Compound; Space group; System; Functional; Energy relative to the P3 order [meV/atom]
trigonal GeSi₃O₈; P312, No. 149; P312 ordering, 50% unlike pairs; MACE-MPA-0 (machine-learned potential); -0.317